## B1 NaF, neutral point defect V_{Na}, F-rich case, periodic cell with 32 atoms
SevenNet-0+D3(BJ) (machine-learned potential) results
formation energy: 0.04 eV

## Bi2Sb2Se3Te3 in Cm, neutral O interstitial, 30-atom cell, from the pure elements
MACE-MPA-0+D3(BJ) (machine-learned potential) results
formation energy: -0.89 eV

## MgCd3Zn2S6 in P3m1, neutral S vacancy (site 1 of 6), 36-atom cell, from the pure elements
DFT-PBE results
formation energy: 2.93 eV

## Si₄Ge₃Sn in P3m1, neutral point defect Ge_{Si} (next to 1 Ge and 3 Sn), 32 atoms per supercell, pure elements as reference
PET-OMat-S (machine-learned potential) results
formation energy: -0.06 eV

## WMo₃S₇Se in P3m1, neutral point defect V_{S} (site 2 of 7), 48 atoms per supercell, pure elements as reference
PBE+D3(BJ) results
formation energy: 3.53 eV

## InGa₃S₄ in P3m1, neutral point defect V_{In}, 32 atoms per supercell, pure elements as reference
r2SCAN+D3(BJ) results
formation energy: 3.68 eV

## In₄P₃As in I4̄2m, neutral point defect V_{As}, 32 atoms per supercell, pure elements as reference
DFT-PBEsol results
formation energy: 2.53 eV

## W₂Mo in P3̄m1, neutral point defect Mo_{W}, Mo-rich case, periodic cell with 27 atoms
vdW-DF-C09 results
remark: doubtful: it includes the strain energy of another functional's geometry
formation energy: -0.02 eV

## HfTi5N6 in P2/m, neutral N vacancy (site 3 of 4), 24-atom cell, from the pure elements
DFT-PBEsol results
formation energy: 2.95 eV

## Ba₃Au₂ in R3̄, neutral point defect Cᵢ, Ba-rich case, periodic cell with 30 atoms
DFT-PBEsol results
formation energy: 1.87 eV

## RuIn2 in Fddd, neutral H interstitial, 24-atom cell, In-rich
DFT-r2SCAN results
remark: doubtful: it includes the strain energy of another functional's geometry
formation energy: 0.66 eV

## Mg₂SSe in Cm, neutral point defect Se_{S} (site 1 of 3), 36 atoms per supercell, pure elements as reference
DFT-r2SCAN results
formation energy: 0.38 eV

## SiGe₃N₄O₂ in P1, neutral point defect V_{N} (site 1 of 4), 30 atoms per supercell, pure elements as reference
DFT-r2SCAN results
remark: doubtful: it includes the strain energy of another functional's geometry
formation energy: 4.04 eV

## ZrSnS₂Se₂ in Pm, neutral point defect Oᵢ, 24 atoms per supercell, pure elements as reference
r2SCAN+rVV10 results
remark: doubtful: it includes the strain energy of another functional's geometry
formation energy: -2.06 eV

## BSbO₄ in I4̄, neutral point defect V_{Sb}, 24 atoms per supercell, pure elements as reference
DFT-r2SCAN results
formation energy: 10.82 eV

## Ba₂As₂Se₅ in P2₁, neutral point defect V_{As} (site 4 of 4), 36 atoms per supercell, pure elements as reference
DFT (LDA) results
remark: doubtful: it includes the strain energy of another functional's geometry
formation energy: 1.72 eV

## In2MnFeO6 in P-6m2, neutral In vacancy, 30-atom cell, from the pure elements
DFT-PBE results
remark: doubtful
formation energy: 3.69 eV

## Mg₂SnSiN₄ in I4̄, neutral point defect V_{Mg} (site 2 of 2), 32 atoms per supercell, pure elements as reference
DFT-PBE results
formation energy: 5.30 eV

## W₄S₇Se in P3m1, neutral point defect V_{S} (site 5 of 7), 48 atoms per supercell, pure elements as reference
PET-OMat-S+D3(BJ) (machine-learned potential) results
formation energy: 3.63 eV

## BaSrZrGeO6 in F-43m, neutral Sr vacancy, 40-atom cell, from the pure elements
DFT-PBEsol results
formation energy: 8.57 eV

## CSi₃ in P4̄m2, neutral point defect V_{C}, Si-rich case, periodic cell with 32 atoms
DFT (LDA) results
remark: doubtful: it includes the strain energy of another functional's geometry
formation energy: 1.96 eV

## ScInO₃ in P6₃/mmc, neutral point defect Scᵢ, 30 atoms per supercell, pure elements as reference
SevenNet-0+D3(BJ) (machine-learned potential) results
formation energy: -0.44 eV

## NiCuAl in P3m1, neutral Ni-on-Cu antisite, 27-atom cell, from the pure elements
RPBE results
remark: doubtful: it includes the strain energy of another functional's geometry
formation energy: -0.39 eV

## LaYNb₂O₈ in C2, neutral point defect V_{O} (site 3 of 4), 24 atoms per supercell, pure elements as reference
DFT-PBE results
remark: doubtful: it includes the strain energy of another functional's geometry
formation energy: 5.76 eV

## Hf₂ZrCN₂ in P3m1, neutral point defect Nᵢ, 24 atoms per supercell, pure elements as reference
DFT-PBE results
remark: doubtful: it includes the strain energy of another functional's geometry
formation energy: 2.60 eV

## NbGe₂ in P3₂12, neutral point defect Nb_{Ge}, Ge-rich case, periodic cell with 27 atoms
PET-MAD-S 1.6 (machine-learned potential) results
formation energy: 1.92 eV

## sphalerite-type CdSe, neutral point defect V_{Se}, Se-rich case, periodic cell with 32 atoms
rSCAN results
remark: doubtful: it includes the strain energy of another functional's geometry
formation energy: 3.25 eV

## AlN in F-43m, neutral Al vacancy, 32-atom cell, Al-rich
DFT-PBE results
formation energy: 8.95 eV

## CsCl-type CsI, neutral point defect Csᵢ, Cs-rich case, periodic cell with 32 atoms
PW91 results
remark: doubtful: it includes the strain energy of another functional's geometry
formation energy: 2.27 eV

## Pt₂Si₃ in P6₃/mmc, neutral point defect V_{Pt}, Pt-rich case, periodic cell with 30 atoms
DFT-PBE results
formation energy: 2.35 eV

## W₃MoS₈ in Pmm2, neutral point defect S_{W} (site 1 of 3), 24 atoms per supercell, pure elements as reference
rev-vdW-DF2 results
formation energy: 5.69 eV

## B2SbAs in R3m, neutral B vacancy (next to 3 As and 1 Sb), 32-atom cell, from the pure elements
DFT-PBEsol results
remark: doubtful
formation energy: 1.33 eV